DFT results

formula, system, functional, remark, energy of the transition state relative to the gas-phase reactant [eV]
surface reaction Al(CH3)3(ads) → Al(CH3)2(ads) + CH3(ads) on Mo(321) at an initial CH3 coverage of 7.2 nm⁻², 1.11 nm² surface supercell, optB88-vdW//rev-vdW-DF2, "the same calculation in rev-vdW-DF2 missed its lab check on clean surfaces' barriers; the saddle has no imaginary mode on a rigid slab; the layer rearranges into a higher form than its reference, and a lower one may exist; the search may have missed a lower arrangement of the layer", 0.25